{"formula": "NbMnB3", "sg": "Cmcm", "xc": "DFT (r2SCAN)", "density [g/cm³]": 6.66, "energy above competing phases [meV/atom]": 3, "cohesive energy [eV/atom]": 6.27, "states at Fermi level [per eV per atom]": 0.27}